Calculated properties

[OFR2] MnFe5Sn2 [Amm2] (remark: doubtful: it includes the strain energy of another functional's geometry): alloy formation enthalpy from the P63/mmc parent compounds Mn3Sn and Fe3Sn = -5.005 meV/atom
[OFR2] Mn3Fe3Sn2 [Pm] (remark: doubtful: it includes the strain energy of another functional's geometry): alloy formation enthalpy from the P63/mmc parent compounds Mn3Sn and Fe3Sn = -0.160 meV/atom